Formula	Space group	Theory	Remark	Average electron effective mass [mₑ]
Be2Cd3SSe4	Imm2, orthorhombic	DFT-PBEsol	-	0.15
BaInSnH	P3m1, trigonal	mTASK	-	0.05
W3MoSO7	Pm, monoclinic	r²SCAN+D3(BJ)	-	0.55
Rb6OTe2	P-3m1, trigonal	r²SCAN+D3(BJ)-ATM	-	0.31
RbSnAlF6	P1	DFT-PBEsol	-	1.07
Na2AlGaS3Te	P1, triclinic	DFT-r2SCAN	-	0.30
Ag2CdZrTe4	I-42m	TM	doubtful	0.50
FrK3F4	Cmmm	r²SCAN+SOC	-	0.46
BaCa3Te4	Pm-3m	DFT-r2SCAN	-	0.37
CsRbTeSe	P3m1, trigonal	DFT-PBEsol	-	0.27
Au2Al2Se3Te	C2, monoclinic	r²SCAN+D3(BJ)-ATM	-	0.18
Rb2NaNbSe4	I-42m	DFT-PBEsol	-	0.78